compound; symmetry; functional; formation energy [eV atom⁻¹]
CuNb₄Se₆Te₂; P6₃mc; r2SCAN meta-GGA; -0.82
AuBrS₂; C222₁; vdW-DF3-opt2; -0.06